Task: estimate the PBE result for RbVI3 (space group P6_3/mmc).
Answer: energy of formation -0.89 eV/atom